First-principles data

With r²SCAN, we obtain for a Zn atom (bonded to 4 O; 3.61 Å from the defect) at interstitial H (charge +1; as a hydroxyl; nearest metals Zn at 2.4 Å, In at 2.6 Å, In at 2.9 Å, In at 3.1 Å and Ga at 3.2 Å) in low-density a-InGaZnO4 (ρ = 5.24 g/cm³) (remark: not checked against measurements; a learned potential made the glass; without the cell's charged background, about 0.2 eV higher per unit of positive charge; with the core hole its sign may differ) an initial-state Zn 1s binding-energy shift (relative to its element's mean in the defect-free film) of 0.03 eV and an initial-state Zn 1s binding-energy shift (relative to the same atom without the defect) of 0.13 eV.